Simulation summary

We ran HSE06 on an As substitutional on Se (AsSe) in a sheet of BeSe (doped with 12.5% arsenic) (remark: doubtful) and found that its work function Φ is 5.7 eV.

When the (10-10) facet of Pt3Bi4Te2 (space group #157) (18.3 Å thick film) is calculated with r²SCAN, the work function Φ is 4.7 eV.

We ran r²SCAN on the (0 1 0) facet of MnFe6Al5 (space group #65) (6.0 Å thick film) (remark: doubtful) and found that its work function Φ is 4.6 eV.

When the (1 1 0) facet of Zr3NbN3 (space group #63) (12.6 Å thick film) is calculated with r2SCAN+SOC, the work function Φ is 3.2 eV.

When a (001) film of Pd2Ni (about 12 Å thick ({110} on the underlying cubic axes), with Pt for the outermost Pd) is calculated with LDA, the work function Φ is 5.4 eV.

We ran r²SCAN on an As substitutional on Se (AsSe) (site 2 of 2) in a sheet of Pt2SSe3 (1/12 substitution) (remark: doubtful) and found that its work function Φ is 5.6 eV.

We ran optB88-vdW on the (1 0 0) facet of In3Sn (space group #139) (9.4 Å thick film) and found that its work function Φ is 4.2 eV.

When the (0 1 0) facet of CaCuIn2 (space group #63) (10.6 Å thick film) is calculated with HSE06, the work function Φ is 2.9 eV.